Computed values

Compound  Symmetry  System  Functional  Result
Au2Y  I4/mmm, no. 139  face: (0 0 1)  DFT-r2SCAN  γ_(001) for the most stable termination 1.34 J/m²; work function of the most stable (001) termination 4.66 eV
AlB2-type MnB2  P6/mmm  face: (0 0 1)  DFT-r2SCAN  γ_(001) for the most stable termination 2.10 J/m²; work function of the most stable (001) termination 3.54 eV
SnRaO3  P63/mmc, no. 194  -  r2SCAN+rVV10  γ_(001) for the most stable termination 1.31 J/m²
Bi2O2Se  I4/mmm, no. 139  -  r2SCAN+rVV10  γ_(001) for the most stable termination 0.69 J/m²
Ba2ZnSi3  P6/mmm  face: (0 0 1)  r2SCAN+rVV10  γ_(001) for the most stable termination 0.91 J/m²; work function of the most stable (001) termination 3.05 eV
Pt2Si3  P-4m2  face: (0 0 1), element: Pt  DFT-r2SCAN  γ_(001) for the most stable termination 0.70 J/m²; work function of the most stable (001) termination 4.71 eV; fraction of the (001) surface made up of platinum when viewed from the top 45 %
IrRu  P-6m2, no. 187  face: (0 0 1)  DFT-r2SCAN  γ_(001) for the most stable termination 2.30 J/m²; work function of the most stable (001) termination 5.46 eV
MgCu2GeSe4  I-42m, no. 121  face: (0 0 1)  DFT-r2SCAN  γ_(001) for the most stable termination 0.33 J/m²